Simulation summary

SiAs4Se8 [F-43m], H interstitial | r2SCAN+rVV10 with HSE06 band edges | (+1/-1) level relative to the valence band maximum 0.92 eV | (+1/-1) level's depth below the conduction band minimum 0.11 eV
Zr2WO4(PO4)2 [Pbcn], C on O's site, site 8d at 0.07 0.35 0.87 | r2SCAN with HSE06 band edges | (+4/+3) level relative to the valence band maximum 1.60 eV | (+4/+3) level's depth below the conduction band minimum 3.68 eV | (+1/0) level relative to the valence band maximum 2.79 eV | (+1/0) level's depth below the conduction band minimum 2.49 eV | (0/-1) level relative to the valence band maximum 3.27 eV | (0/-1) level's depth below the conduction band minimum 2.01 eV
Al2Ca4Si2O11 [C2], Al-on-Si antisite | DD-RSH-CAM (remark: further charges may be stable) | (+1/-1) level relative to the valence band maximum 1.77 eV | (+1/-1) level's depth below the conduction band minimum 6.61 eV
palladium selenate (PdSeO4) [C2/c], O vacancy, Wyckoff position 8f (0.18, 0.08, 0.78) | r2SCAN with HSE06 band edges (remark: further charges may be stable) | (0/-1) level relative to the valence band maximum 2.25 eV | (0/-1) level's depth below the conduction band minimum 1.05 eV